The (100) surface of Ag2BeSiO4 in I-4 was studied in r2SCAN, where its VBM depth below vacuum equals 5.77 eV.
Within r2SCAN, LaSn3Si3 in P-3 is found to have a calculated density of 5.63 g/cm3, an energy relative to competing phases of 32 meV per atom, a cohesive energy of the solid of 4.25 eV atom⁻¹ and a DOS at the Fermi level of 0.34 per eV per atom.
The (221) surface of Ti3Sn in Pm-3n was studied in r2SCAN, where its workfunction equals 3.70 eV.
A (111)-oriented surface of Cs2SbBrCl5 in I41/amd was studied in r2SCAN, where its γ_surf equals 0.11 J/m2.